First-principles data

regular Al-O bond near the interface of Al2O3 on Ge(001), 0.9 Å into the amorphous Al2O3 from interface 1, the upper (001) face of Ge against Al2O3, total charge 0, reaction: Al-O + HF → Al-F + H-O by HISS (remark: one path at one site in one model; not checked against measurements) -> energy change from the isolated neutral site and gaseous HF to the initial state -0.30 eV